compound	symmetry	system	method	remark	result
Mg3Mo2O9	P21/m	-	DFT-r2SCAN	-	r2SCAN electronic dielectric constant 2.87
HKS	P21/m	(001) surface plane	r2SCAN+rVV10	-	valence band maximum below the vacuum level 4.8 eV
BeCu2GeS4	I-4	-	DFT-r2SCAN	-	calculated Eg 1.3 eV
BSc3Sn	Pm-3m	(100) surface plane	RPBE	on the Sc2B side of (100), C next to Sc, H to B and Sc	dissociative adsorption barrier of gas-phase CH4 (RPBE) 0.783 eV; CH4 dissociation TS energy (RPBE) 0.78 eV; DFT-RPBE energy of side-by-side CH4 dissociation products -0.60 eV
Nb2O6SrTa2	P4/mmm	-	DFT-r2SCAN	-	calculated density 8.68 g/cm³; decomposition energy (negative if stable) 37 meV per atom; cohesive energy (E_coh) 6.99 eV per atom; density of states at the Fermi level 0.17 per eV per atom
Mg6Ni16Si7	Fm-3m	-	DFT-r2SCAN	-	E_form -0.5 eV per atom
O7Sr2Ta2	Fd-3m	-	DFT-r2SCAN	-	magnetization M 0.0 μ_B/atom
B4CrY	Pbam	-	DFT-PBEsol	-	E_form -0.7 eV per atom
B3Ni5	I4/mcm	-	DFT-r2SCAN	-	magnetization M 0.0 μ_B/atom
LiRu6Ta5	Immm	(012) surface plane	DFT-r2SCAN	-	surface energy 2.7 J m⁻²
SeSi	Cmc21	-	evGW0	-	calculated Eg 1.4 eV
Fe2Pt3	Fdd2	-	DFT-r2SCAN	-	calculated density 16.00 g/cm³; decomposition energy (negative if stable) 86 meV per atom; cohesive energy (E_coh) 5.51 eV per atom; density of states at the Fermi level 0.65 per eV per atom
CrGeLiO4	P4322	(110) surface plane	HSE06, as a correction to r2SCAN+U+rVV10	-	ionization energy I from DFT-HSE06 6.96 eV; HSE06 electron affinity of the most stable surface 1.70 eV
cristobalite-like BO4P	-	-	DFT-r2SCAN	-	STH level depth 2.54 eV; self-trapping energy of the hole polaron 1.014 eV
C2UV	Pnma	(112) surface plane	DFT-r2SCAN	-	WF 3.9 eV
Bi24PdAs7S48	P1	-	r2SCAN+rVV10	the magnetic order is undecided	maximum on-site magnetic moment 0.35 μ_B; saturation magnetisation μ_0M_s 0.01 T; energy of the lowest non-ferromagnetic order relative to the ferromagnetic state -1 meV per magnetic atom